## RbSbTe2 (C2/c)
HSE results
calculated band gap: 1.58 eV